{"formula": "Ni3CoSi4", "sg": "#6", "xc": "GFN1-xTB (tight binding)", "V/N [Å^3/atom]": 13.3}
{"formula": "NbMoN", "sg": "P3m1", "xc": "SevenNet-l3i5 (machine-learned potential)", "modulus of rigidity (Hill average) [GPa]": 57.45, "modulus of elasticity (Hill average) [GPa]": 158.4, "C11 [GPa]": 275.0, "C12 [GPa]": 143.3, "C13 [GPa]": 207.9, "C33 [GPa]": 372.1}